1. low-density a-InGaZnO4 model with ρ = 5.53 g·cm⁻³, O atom (bonded to 2 Ga and 1 Zn at 1.82 to 1.96 Å), melt-quench model no. 5, without defects: HSE06 on r²SCAN geometries (remark: such values missed their lab check; a learned potential made the glass) C_Q(¹⁷O) 5.28 MHz
2. substitutional Cu atom in the top layer of W(100): rev-vdW-DF2 (remark: this method missed its lab check on pure metals; a whole plane shifted sideways, so it may depend on the slab's size) E_sub (Cu replacing W, solid Cu and W as references) -0.55 eV, seg. energy (ref. like site at depth 4.6 Å, negative favors this site) -2.20 eV
3. HfO2 with an interfacial layer of SiO2 on Si0.75Ge0.25(001) strained to match silicon, Si atom (bonded to 1 O at 1.64 Å and 3 Si at 2.32 to 2.40 Å; 0.6 Å into the Si0.75Ge0.25 from the Si0.75Ge0.25/SiO2 interface at the channel's lower face) in a stack: PBEsol ΔSCF on HSE06 geometries (remark: atoms' shifts narrowly missed their lab check; one small model of the interface; the alloy is an ordered stand-in; the frozen core made Si's shifts 12% too large in test molecules) Si 2p core-electron binding energy shift (ΔCEBE), with the Si0.75Ge0.25 interior average set to zero 0.83 eV, initial-state component of the silicon 2p chemical shift from the mean peak position inside the Si0.75Ge0.25 0.45 eV, electronic relaxation contribution to the Si 2p BE shift from the average over interior silicon atoms of the Si0.75Ge0.25 0.38 eV
4. gas-phase ion-pair formation e⁻ + MoO2Cl2(NMe3) → MoO2Cl(NMe3)⁺ + Cl⁻ + e⁻: PBE0-D3(BJ)//ωB97X-D3(BJ) (remark: not checked against measurements) thermodynamic threshold energy at 0 K 6.75 eV
5. HF on clean Pd(111), intact molecule, surface coverage 0.95 nm^-2: r²SCAN+rVV10 Bader charge on the adsorbate (net, positive for electron loss) -0.06 e, Φ(with adsorbate) − Φ(without adsorbate) 0.33 eV
6. gas-phase reaction SiBrCl3 → SiBrCl2 + Cl: PBE0-D3(BJ) (remark: not checked against measurements) molar reaction enthalpy at 298 K 437.6 kJ/mol, molar reaction entropy at 298 K, 1 bar 151 J/(mol K)
7. gas-phase dissociative ionization e⁻ + SiMe2(OSiMe3)2 → (CH3)3SiOSi(CH3)OSi(CH3)3 + CH3⁺ + 2 e⁻, parent molecule: octamethyltrisiloxane: ωB97M-V//ωB97X-D3(BJ) (remark: not checked against measurements) thermodynamic threshold energy at 0 K 13.90 eV
8. wurtzite AlN doped with Si (6.25% of cation sites), charge-compensated by cation vacancies (2.08% of cation sites), (0001) film, equibiaxial strain +1%, one SQS realization, cell contents Al44Si3N48: r2SCAN meta-GGA (remark: the same calculation in r2SCAN+rVV10 missed its lab check) electronic dielectric constant in the basal plane 4.22, ion-clamped dielectric constant parallel to c 4.38